First-principles data

W2Nb4C5Si (P3m1) by GGA-PBEsol -> volume 11.7 Å³/atom